{"formula": "excess Zr atom in non-crystalline Ni60Nb40", "case": "largest interstitial voids as initial sites, relaxed, arithmetic mean over sites", "xc": "r2SCAN meta-GGA", "remark": "not checked against measurements; a learned potential made the glass; other atoms move most in some hops", "solution energy at the saddle point of the lowest-barrier hop, relative to bulk Zr [eV]": 2.46}
{"formula": "excess Sn atom in non-crystalline TaN", "case": "largest interstitial voids as initial sites, relaxed, arithmetic mean over sites", "xc": "RPBE on r²SCAN geometries", "remark": "the same calculation in r2SCAN missed its lab check; a learned potential made the glass; the glass settled further at some sites; an estimate, as the glass settled further at some sites; single hops understate the barrier to diffusion", "solution energy at the saddle point of the lowest-barrier hop, relative to bulk Sn [eV]": 4.41}
{"formula": "excess V atom in non-crystalline Ta36Si14N50", "case": "largest interstitial voids as initial sites, relaxed, arithmetic mean over sites", "xc": "RPBE on r²SCAN geometries", "remark": "the same calculation in r2SCAN missed its lab check; a learned potential made the glass; the glass settled further at some sites; other atoms move most in some hops; an estimate, as the glass settled further at some sites; single hops understate the barrier to diffusion", "solution energy at the saddle point of the lowest-barrier hop, relative to bulk V [eV]": 0.96}
{"formula": "excess Ru atom in non-crystalline TaN", "case": "largest interstitial voids as initial sites, relaxed, arithmetic mean over sites", "xc": "RPBE on r²SCAN geometries", "remark": "the same calculation in r2SCAN missed its lab check; a learned potential made the glass; some hops end in hardly any well; an estimate, as the glass settled further at some sites; single hops understate the barrier to diffusion", "solution energy at the saddle point of the lowest-barrier hop, relative to bulk Ru [eV]": 2.41}
{"formula": "an extra Ga atom in amorphous Ru46W28N26", "case": "relaxed from the largest voids, mean over sites", "xc": "PBEsol on r²SCAN geometries", "remark": "the same calculation in r2SCAN missed its lab check; a learned potential made the glass; the glass settled further at some sites; an estimate, as the glass settled further at some sites; single hops understate the barrier to diffusion", "solution energy at the saddle point of the lowest-barrier hop, relative to bulk Ga [eV]": 1.15}
{"formula": "excess Zr atom in non-crystalline Ni55W45", "case": "largest interstitial voids as initial sites, relaxed, arithmetic mean over sites", "xc": "r2SCAN meta-GGA", "remark": "not checked against measurements; a learned potential made the glass; other atoms move most in some hops", "solution energy at the saddle point of the lowest-barrier hop, relative to bulk Zr [eV]": 2.56}
{"formula": "an extra Mg atom in amorphous TiN", "case": "relaxed from the largest voids, mean over sites", "xc": "RPBE on r²SCAN geometries", "remark": "the same calculation in r2SCAN missed its lab check; a learned potential made the glass; an estimate, as the glass settled further at some sites; single hops understate the barrier to diffusion", "solution energy at the saddle point of the lowest-barrier hop, relative to bulk Mg [eV]": 1.97}
{"formula": "excess Sb atom in non-crystalline Ti42C17N41", "case": "largest interstitial voids as initial sites, relaxed, arithmetic mean over sites", "xc": "RPBE on r²SCAN geometries", "remark": "the same calculation in r2SCAN missed its lab check; a learned potential made the glass; an estimate, as the glass settled further at some sites; some hops end in hardly any well; single hops understate the barrier to diffusion", "solution energy at the saddle point of the lowest-barrier hop, relative to bulk Sb [eV]": 3.51}